Calculated properties

| compound | space group | functional | volume [Å³/atom] |
|---|---|---|---|
| ordered Ga0.5Al0.5N | #123 | PBE+D3 | 9.0 |
| ordered CdSe0.5S0.5 | #115 | Stillinger-Weber (force field) | 26.2 |